DFT results

[RPBE//r²SCAN+rVV10] solid AlF3 (R-3c), etch reaction AlF3(s) + en(g) → AlF3(en)(g) (en = ethylenediamine) (remark: only r2SCAN+rVV10 has a lab check's verdict): overall ΔE per removed atom = 0.28 eV
[r²SCAN+rVV10] fluorinated α-Al2O3 (0001) surface with an F coverage of 10.2 nm⁻², reaction Al* + 3 F* + Ga(NMe2)3(g) → Al vacancy + AlF2(NMe2)(g) + GaF(NMe2)2(g) at a top Al atom (originally bonded to 3 F and 3 O), with surface reconstruction, 1.37 nm² surface cell (remark: this method missed its lab check on which materials etch; the starting site has a lower form; the surface has many rebuilt forms, and lower ones may exist): overall ΔE per removed atom = 4.88 eV